Simulation summary

PET-OMat-S+D3(BJ) (machine-learned potential) run on ScAlN₂ (R3̄m, rhombohedral) finished: total energy with respect to the Cm-ordered phase = -29.79 meV per atom
SevenNet-l3i5+D3(BJ) (machine-learned potential) run on GaAlAs₂ (P1, triclinic), P1 ordering finished: total energy with respect to the Cm-ordered phase = -0.359 meV per atom
optB88-vdW run on SnGe₂Te₃ (P1, triclinic), P1-type order, 50% pairs of dissimilar atoms finished: total energy with respect to the Cm-ordered phase = -1.600 meV per atom
PET-OMAD-S (machine-learned potential) run on Ge2Sb2Te5 (P1), P1 order with 44% unlike pairs finished: total energy with respect to the Cm-ordered phase = -0.149 meV per atom